clean palladium (111) surface, ordered monolayer of the thiol C12H26S (R-SH → RS* + ½ H2, R = dodecyl), molecules packed at 4.36 per nm², 2 to a cell by rev-vdW-DF2 (remark: this kind of calculation missed its lab check; r2SCAN+rVV10's magnetism here may be an artefact) => d_SAM (top uncoated-surface atom to top adsorbate atom, excl. H) 13.7 angstrom
the reaction (CH3)2NNH2* → N(CH3)2* + NH2* on Mo(110) precovered with 1.7 PhEt per nm², 1.75 nm² cell, PhEt: ethylbenzene by harmonic transition-state theory on RPBE//rev-vdW-DF2 (remark: the search may have missed a lower arrangement of the layer; any barrier to entering the layer is left out; may be too fast, as any rise to the separated fragments isn't counted) => log10 of the reactive sticking coefficient at 300 °C, neglecting site blocking by the layer -9.7
amorphous In-Ga-Zn oxide (In:Ga:Zn = 3:1:2), O atom (bonded to 3 In and 1 Zn; 2.47 Å from the defect) at an O vacancy with one H 3.6 Å away (charge -1; as H on metal; the missing O was bonded to 3 In and 1 Ga; the metals nearest to the vacant site are Zn at 1.5 Å, Ga at 1.6 Å, In at 2.5 Å, Zn at 2.8 Å and Zn at 3.5 Å) by LAK on r2SCAN geometries (remark: such values missed their lab check; a learned potential made the glass; it may ionize in a larger cell; metals trap two of the electrons, and in HSE06 such forms are almost never as stable as charge +1) => ¹⁷O C_Q 1.85 MHz
the reaction HCOOH* → COOH* + H* on Ru(0001) precovered with 1.3 dmbd per nm², 1.59 nm² cell, dmbd: 2,3-dimethylbutadiene by rev-vdW-DF2 (remark: this method missed its lab check on clean surfaces' barriers; any barrier to entering the layer is left out) => ETS − E(gas-phase reactant) -0.54 eV
surface reaction SiFI2_ads → SiFI_ads + I_ads on CoSi2(110), Co/Si termination by optB88-vdW//rev-vdW-DF2 (remark: not checked against measurements) => reaction energy with each species adsorbed separately -0.13 eV
gas-phase abstraction Mo((CH3)3CN)2Cl2 + CH3 → Mo(CH3C(CH2)(CH3)N)((CH3)3CN)Cl2 + CH4 by ωB97X-D3(BJ) (remark: a species has a lower, rearranged form) => Hirshfeld charge of Mo in the first product 0.70 e
ordered Hf0.5Zr0.5O2 in #7, (La_Zr + V_O) complex, polar orthorhombic phase, Hf and Zr in alternate (001) planes, charge -1, on the O site with 2 Zr at 2.04 to 2.16 Å and 1 Hf at 2.13 Å, atom: O with 2 Hf at 2.09 to 2.21 Å, 1 Zr at 2.17 Å and 1 La at 2.48 Å, 2.5 Å from the defect by PBEsol ΔSCF on r2SCAN geometries (remark: such values missed their lab check) => O 1s XPS chemical shift vs. the equivalent site in the defect-free crystal -0.48 eV, O 1s core-level shift with respect to the site-averaged pristine bulk value -0.26 eV
a-SiO2 after densification, reaction Si-O + NH3 → Si-NH2 + H-O of one molecule with one Si-O bond, one typical bond, r = 1.62 Å, θ(Si–O–Si) = 137°, nearest neighbors of attacked Si: 4 O, of leaving O: 2 Si by PBE0-D3(BJ) on r2SCAN+rVV10 geometries (remark: not checked against measurements; the glass is a bond-switching model; other bonds change too) => pre-reaction complex (PRC) formation energy from the free gas molecule and the empty glass host -0.04 eV
aluminum nitride, (Sc_Al + H_i) complex, net spin moment: 0 μB for charge +1, 1 μB for charge 0, metastable defect configuration for charge 0 by r²SCAN (remark: one charge is never the lowest (negative U); this method missed its lab check) => (+/0) donor level above the valence band 4.21 eV, (+/0) donor level below the conduction band 0.69 eV
gas-phase reaction Pt(CO)3(C5H5N) → Pt(CO)3 + C5H5N, py: pyridine by PBE0-D3(BJ)//ωB97X-D3(BJ) (remark: not checked against measurements) => bond dissociation energy at 0 K 0.35 eV
bare Rh(111) surface, C atom (in a molecule with no bond to the surface; bonded to H, N and 2 C; one of 2 alike) of intact adsorbed SiH3(NiPr2), areal coverage of 1.01 per square nanometer by PBEsol ΔSCF on r2SCAN+rVV10 geometries (remark: its lab check passed, but had no case like this; at best metastable, as a reacted form is lower) => C 1s binding energy (referenced to the Fermi level, calibrated to one measured line) 284.98 eV
amorphous In-Ga-Zn oxide (In:Ga:Zn = 2:3:1), O atom (bonded to 1 In and 2 Ga; 1.75 Å from the defect) at interstitial H (charge -1; as a hydroxyl; nearest metals Ga at 2.3 Å, Ga at 2.3 Å, Ga at 2.7 Å, In at 2.8 Å and In at 2.9 Å) by LAK on r2SCAN geometries (remark: such values missed their lab check; a learned potential made the glass; metals trap two of the electrons, and in HSE06 such forms are almost never as stable as charge +1) => ¹⁷O C_Q -4.38 MHz
Cu substituting for Ti at the Σ13 (510)[001] symmetric tilt grain boundary in rock-salt TiN, substitutional at the most open Ti site, one solute per 0.91 nm² by r²SCAN (remark: not checked against measurements) => bulk-to-segregation-site energy difference for the solute, substitutional in bulk TiN as reference (negative = exothermic segregation) -0.70 eV
Al4Sb3As in P-43m, interstitial W, an ordered alloy by DD-RSH-CAM (remark: a lower state may be missing; spin-orbit coupling matters here, and is left out; less sure for a partly filled d or f shell; this method missed its lab check) => (2+/+) double donor level above the valence band 0.38 eV, (2+/+) double donor level below the conduction band 1.09 eV, (+/0) donor level above the valence band 0.78 eV, (+/0) donor level below the conduction band 0.69 eV
zero-bias MIM junction of FE HfO2(111) (Pca2_1) with Ru(0001) on both sides, 6 cation planes thick, hcp Ru strained to fit the film, abrupt single-domain model, polarization counted from cubic fluorite, with 1/2 H added for each outermost cation at its top interface, polarized toward the top interface, at the interface that the polarization points toward by r2SCAN+rVV10 (remark: not checked against measurements) => vertical distance between the outermost film cations and the electrode's surface plane 2.91 angstrom, buckling of the first electrode layer 0.13 angstrom, areal Bader charge density of the nearer half of the electrode 0.66 e/nm², mean Bader charge on the outermost hydrogen atoms of the film -0.40 e, mean Bader charge on the outermost oxygen atoms of the film -1.27 e, signed distance from the film's outermost cation plane to its outermost hydrogen atom (outward positive) 1.35 angstrom
beta-Ga2O3 in C2/m, Zr on Ga's site next to interstitial O, charge +1, on the Ga site with 6 O at 1.94 to 2.07 Å and the O site with 3 Ga at 1.84 to 1.94 Å, atom: Zr with 7 O at 2.04 to 2.21 Å, part of the defect by r²SCAN => net Bader charge on Zr in the ground state 2.66 e